DFT results

low-density non-crystalline InGaZnO4 (mass density 4.75 g/cm³), O atom (bonded to 2 Ga and 1 Zn; 2.93 Å from the defect) at interstitial H (charge -1; as H on metal; nearest metals Ga at 1.6 Å, In at 2.3 Å, Zn at 2.7 Å, Ga at 3.0 Å and Ga at 3.0 Å) / LAK on r2SCAN geometries (remark: such values missed their lab check; a learned potential made the glass; usually not the lowest form at this charge; includes a lasting rearrangement of the glass) / quadrupole coupling C_Q of ¹⁷O -5.27 MHz